Crystal  Symmetry  System  Method  Result
CdMg3SeTe3  R3m  at 2 GPa  r2SCAN+D3(BJ)  lowest optical phonon at the zone centre (negative if imaginary) 25.73 cm⁻¹; mean electronic relative permittivity 5.336; long-wavelength refractive index (mean over directions) 2.310
Ge1 Pt2  I4/mmm  -  r²SCAN  lowest optical phonon at the zone centre (negative if imaginary) 107.9 cm⁻¹
Ru2AlGa  P4/mmm  -  HSE12  lowest optical phonon at the zone centre (negative if imaginary) 102.5 cm⁻¹
Ag1 Br2 Li4 N1  R-3m  on the lattice of NaLi4NBr2  r²SCAN  lowest optical phonon at the zone centre (negative if imaginary) 52.15 cm⁻¹